compound  case  method  remark  core-level Zn 2p binding-energy shift (relative to its element's mean in the defect-free film) [eV]
InGaZnO4 (amorphous, low density, 5.53 g/cm³)  Zn atom (with a share of the trapped electrons; neighbours O at 1.97, 2.17 and 2.19 Å; nearest metal Zn at 2.43 Å; 3.58 Å from the defect) at interstitial H (charge -1; as a hydroxyl; nearest metals Zn at 2.6 Å, In at 2.8 Å, Ga at 2.9 Å, Ga at 2.9 Å and In at 3.1 Å)  r2SCAN ΔSCF  not checked against measurements; a learned potential made the glass; it may ionize in a larger cell; metals trap two of the electrons, and in HSE06 such forms are almost never as stable as charge +1; without the cell's charged background, about 0.2 eV higher per unit of positive charge  -0.59